* Zr_Al at the (211) twin boundary in θ-CuAl2, substituting for Al 3.3 Å from the boundary plane, one solute atom per 0.74 nm²: r²SCAN (remark: not checked against measurements) E_seg vs. substitutional solute in bulk CuAl2 (E_seg < 0: segregation favored) 0.06 eV
* Ti_Al at the Al-terminated θ-CuAl2(001)/O-terminated α-quartz SiO2(0001) coincidence interface, substituting for Al 3.2 Å from the interface plane, one solute atom per 1.08 nm², matched at 3:5 surface cells, rotated by 15°, SiO2 strained by 3.5% and -0.4%: r²SCAN (remark: not checked against measurements; an idealized interface, with no sites tried inside the SiO2; the partner has distorted) E_seg vs. substitutional solute in bulk CuAl2 (E_seg < 0: segregation favored) -0.16 eV